First-principles data

[ωB97X-D3(BJ)] the transition state of the gas-phase protolysis NiCp2 + CH3SH → Ni(CH3S)Cp + CpH, triplet path: breaking nickel–carbon bond distance = 2.37 Å, MBO(Ni–C) for the breaking bond = 0.71, breaking hydrogen–sulfur bond distance = 1.71 Å, MBO(H–S) for the breaking bond = 0.43, forming Ni–S bond length = 2.28 Å, Mayer bond order of the developing nickel–sulfur bond = 0.71
[ωB97X-D3(BJ)] the gas-phase ligand exchange NiCp(NO) + Al(CH3)3 → Ni(CH3)(NO) + Al(CH3)2Cp (remark: spin-contaminated): Ni–C interatomic distance for the bond that reacts in the first reactant = 2.14 Å, first-reactant Mayer bond order for the Ni–C bond that undergoes reaction = 1.74, first reactant's Hirshfeld charge on nickel = 0.17 e
[ωB97X-D3(BJ)] product complex of the gas-phase protolysis Ni(CH2CHCH2)Cp + CH3CH(CH3)OH → Ni(CH3CH(CH3)O)Cp + CH3CHCH2, singlet: length of the Ni–C bond that is cleaved in the reaction = 2.05 Å, Ni–C Mayer BO (bond cleaved in the reaction) = 1.15, length of the H–O bond that is cleaved in the reaction = 2.48 Å, H–O Mayer BO (bond cleaved in the reaction) = 0.00, distance between the Ni and O atoms that become bonded in the reaction = 1.82 Å, Mayer bond order of the Ni–O bond formed in the reaction = 0.79